Simulation summary

Calculations on VGaO2 in R-3m with DFT-PBEsol yield a volume of 10.8 Å^3/atom.
Calculations on Mg₂Ga₂S₂Se₃ in P-3m1, no. 164 with rev-vdW-DF2 yield a harmonic average of the effective mass of holes over crystal directions of 0.482 m_0, a modulus of rigidity (Hill average) of 21.54 GPa, a Hill Young's modulus E_H of 54.72 GPa, a C11 of 95.73 GPa and a C12 of 33.78 GPa.
Calculations on Mg4MnCd3S4Te4 in Cm with MACE-MPA-0+D3(BJ) (machine-learned potential) yield a volume of 28.1 Å^3/atom.
Calculations on Pb₄MgSeTe₄ in I4/mmm, no. 139 with DFT-PBEsol yield a calculated minimum direct band gap of 0.853 eV.